{"formula": "Li2CdSiTe4", "sg": "P-42m", "xc": "HSE", "E_f [eV atom⁻¹]": -0.61}
{"formula": "Al₂Ga₂Na", "sg": "I4/mmm, No. 139", "xc": "DFT-LDA", "E_f [eV atom⁻¹]": -0.14}